Calculations on CuBaPTe4 (I-4, #82) with r2SCAN meta-GGA yield a polycrystalline shear modulus in the Voigt-Reuss-Hill approximation of 7.94 GPa, an E_Hill of 21.44 GPa, an elastic stiffness constant C11 of 40.38 GPa, an elastic stiffness constant C12 of 19.10 GPa and an elastic stiffness constant C13 of 20.58 GPa.

Calculations on Cu5Mn (Cmmm, #65) with MACE-MPA-0 (machine-learned potential) yield a polycrystalline shear modulus in the Voigt-Reuss-Hill approximation of 45.80 GPa, an E_Hill of 122.5 GPa, a Poisson's ratio ν_H in the Hill approximation of 0.338, a longitudinal sound velocity v_l (polycrystalline) of 4.751 km/s, a speed of sound (shear waves, polycrystal) of 2.352 km/s and a Debye temperature Θ_D from the average sound velocity of 339.1 K.

Calculations on Cu3Au-type Pt3Ge with SevenNet-l3i5 (machine-learned potential) yield a polycrystalline shear modulus in the Voigt-Reuss-Hill approximation of 50.53 GPa, an E_Hill of 140.6 GPa, an elastic stiffness constant C11 of 281.1 GPa, an elastic stiffness constant C12 of 181.2 GPa, an elastic stiffness constant C44 of 50.91 GPa and a Poisson's ratio ν_H in the Hill approximation of 0.391.

Calculations on HfZn2SiO6 (R3, #146) with SevenNet-0 (machine-learned potential) yield a polycrystalline shear modulus in the Voigt-Reuss-Hill approximation of 93.89 GPa, an E_Hill of 247.1 GPa, an elastic stiffness constant C11 of 394.1 GPa, an elastic stiffness constant C12 of 188.0 GPa, an elastic stiffness constant C13 of 149.5 GPa and an elastic stiffness constant C33 of 289.6 GPa.

With MACE-MPA-0+D3(BJ) (machine-learned potential), we obtain for LiH2OCl (Pmma, #51) a polycrystalline shear modulus in the Voigt-Reuss-Hill approximation of 15.78 GPa, an E_Hill of 40.52 GPa, a Poisson's ratio ν_H in the Hill approximation of 0.284, a longitudinal sound velocity v_l (polycrystalline) of 5.489 km/s, a speed of sound (shear waves, polycrystal) of 3.015 km/s and a Debye temperature Θ_D from the average sound velocity of 442.6 K.

With DFT (PBEsol), we obtain for ordered Cd0.25Mg0.75Se (I-42m, #121) a polycrystalline shear modulus in the Voigt-Reuss-Hill approximation of 15.03 GPa, an E_Hill of 40.90 GPa, an elastic stiffness constant C11 of 60.17 GPa, an elastic stiffness constant C12 of 43.27 GPa and an elastic stiffness constant C13 of 43.22 GPa.

With SevenNet-0 (machine-learned potential), we obtain for Ni4MnSc (F-43m, #216) a polycrystalline shear modulus in the Voigt-Reuss-Hill approximation of 47.14 GPa, an E_Hill of 128.6 GPa, an elastic stiffness constant C11 of 197.1 GPa, an elastic stiffness constant C12 of 138.2 GPa, an elastic stiffness constant C44 of 64.66 GPa and a Poisson's ratio ν_H in the Hill approximation of 0.364.

With SevenNet-l3i5 (machine-learned potential), we obtain for Sb4Te3 (R-3m) a polycrystalline shear modulus in the Voigt-Reuss-Hill approximation of 14.70 GPa, an E_Hill of 38.26 GPa, an elastic stiffness constant C11 of 58.48 GPa, an elastic stiffness constant C12 of 22.39 GPa, an elastic stiffness constant C13 of 24.31 GPa and an elastic stiffness constant C33 of 36.98 GPa.

With PET-OMat-S (machine-learned potential), we obtain for Sn8InTlZn6Ba4 (I-42m, #121) a polycrystalline shear modulus in the Voigt-Reuss-Hill approximation of 15.59 GPa, an E_Hill of 41.33 GPa, an elastic stiffness constant C11 of 61.57 GPa, an elastic stiffness constant C12 of 27.12 GPa, an elastic stiffness constant C13 of 29.52 GPa and an elastic stiffness constant C33 of 60.37 GPa.

Calculations on FePS (P21/c, #14) with DFT (PBEsol) yield a polycrystalline shear modulus in the Voigt-Reuss-Hill approximation of 152.3 GPa, an E_Hill of 358.5 GPa, a Poisson's ratio ν_H in the Hill approximation of 0.177, a longitudinal sound velocity v_l (polycrystalline) of 8.637 km/s and a speed of sound (shear waves, polycrystal) of 5.410 km/s.

Calculations on AlCr2ScO6 (R3, #146) with r2SCAN meta-GGA yield a polycrystalline shear modulus in the Voigt-Reuss-Hill approximation of 116.5 GPa, an E_Hill of 298.5 GPa, an elastic stiffness constant C11 of 386.4 GPa, an elastic stiffness constant C12 of 169.2 GPa, an elastic stiffness constant C13 of 150.2 GPa and an elastic stiffness constant C33 of 345.4 GPa.

Calculations on BiSbO4 (I41/amd) with PET-MAD-S 1.6 (machine-learned potential) yield a polycrystalline shear modulus in the Voigt-Reuss-Hill approximation of 35.57 GPa, an E_Hill of 96.26 GPa, an elastic stiffness constant C11 of 193.1 GPa, an elastic stiffness constant C12 of 48.04 GPa, an elastic stiffness constant C13 of 75.52 GPa and an elastic stiffness constant C33 of 202.6 GPa.